Calculated properties

According to rev-vdW-DF2, the band of the bend of OH bonded to Si (mixed with the Si-O stretch of OH bonded to Si; motion of the slab's own bonds; 2 modes per cell) at the reacting site before the step O-H* + HfCp2Me2 → O-Hf(C5H5)2Me* + CH4 on α-cristobalite SiO2(101) with 4.9 single silanols per nm² (1.6 nm² cell) (remark: such values missed their lab check in r2SCAN+rVV10) has a harmonic freq. (intensity-weighted avg.) of 976 cm^-1.